PbCdGePAs (space group P1) by DFT-PBEsol → calculated E_gap 0.00 eV